Calculated properties

Compound & Symmetry & Case & Method & Remark & Result \\
\hline
BaBe2N2 & I4/mcm & (101) surface, 4.7 Å film & GGA-PBEsol & - & electron affinity (EA) 1.18 eV \\
monoclinic ordered Zr₀.₆₂₅Ti₀.₃₇₅N & P2/m & V_Ti⁰ (site 3 of 3), 32-atom cell, from the pure elements & r²SCAN & - & defect formation energy 3.30 eV \\
cubic Sc₃GaN & Pm3̄m & Ga_N⁰, 35-atom cell, from the pure elements & r2SCAN+SOC & doubtful: it includes the strain energy of another functional's geometry & defect formation energy 7.95 eV \\
(0 0 1)-oriented orthorhombic Nb₆Mo₅Ru surface & Immm & 6.8 Å film & HSE & - & WF 4.70 eV \\
rhombohedral ScO & R3̄m & - & TASK & doubtful & calculated HOMO-LUMO gap 0.080 eV \\
(1 1 0)-oriented orthorhombic CdAs₂ surface & Pna2₁ & 9.9 Å film & r²SCAN & - & ⟨d_NN⟩ 2.482 Å; film thickness measured between the outermost atomic centers 7.820 Å; smallest interatomic separation 2.400 Å \\
Sr2LaRh & Cm & - & GGA-PBEsol & doubtful: it relaxed to a cell whose proportions differ from the given one's by over 8% & average DOS within approximately ±0.4 eV of the Fermi level 0.834 states/eV per atom \\
Zn2GeSiN4 & Pm & neutral Ge-on-Zn antisite (4-fold site), 32-atom cell & HSE & - & calculated largest gap near E_F 1.067 eV; calculated HOMO-LUMO gap 0.985 eV \\
orthorhombic SrLu₂O₄ & Cmcm & Lu_Sr⁰, 28-atom cell, from the pure elements & PET-OMat-S (machine-learned potential) & - & defect formation energy 0.18 eV \\
tetragonal Ir₅Sn₇ & I4mm & Bi_Sn (site 1 of 3), 1 in 21 & rev-vdW-DF2 & - & average DOS within approximately ±0.4 eV of the Fermi level 0.367 states/eV per atom \\
(1 0 0)-oriented orthorhombic TiPt₅ surface & Cmmm & 7.7 Å film & HSE & - & calculated bandgap energy 0.00 eV \\
trigonal ordered Cs₀.₅Rb₀.₅LiMoO₄ & P3 & - & HSE & - & enthalpy of formation -2.17 eV atom⁻¹ \\
orthorhombic GeO & Imm2 & two-dimensional (2D) nanosheet, 2 layers & HSE & doubtful & hole effective mass (harmonic mean over directions) 3.140 m_e \\
hexagonal ZrCr₆P₄ & P6̄m2 & - & AM05 & - & average DOS within approximately ±0.4 eV of the Fermi level 1.109 states/eV per atom \\
monoclinic In₅NP₂As₂ & Cm & - & SevenNet-l3i5 (machine-learned potential) & - & bulk modulus 55 GPa \\
YGeBi & Cmcm & - & r²SCAN & - & unit-cell edge length a 4.445 Å; cell length b 16.65 Å; lattice constant c 4.160 Å; theoretical density 7.993 g/cm3; ⟨d_NN⟩ 2.942 Å; smallest interatomic separation 2.643 Å \\